Simulation summary

crystal & space group & system & method & calculated smallest direct gap [eV] & experimental value \\
\hline
T2-Al$_2$MgC$_2$ & - & at 8 GPa & HSE06@PBE & 3.925 & - \\
tetragonal AlPO$_4$ & I$\bar{4}$, #82 & - & GW (G₀W₀@PBEsol) & 9.024 & - \\
antifluorite K$_2$S & - & at 1.5 GPa & GW (G₀W₀@PBE) & 4.672 & - \\
chalcopyrite ZnGeAs2 & I-42d & - & DFT-PBEsol & 0.147 & band gap = 1.15 eV \\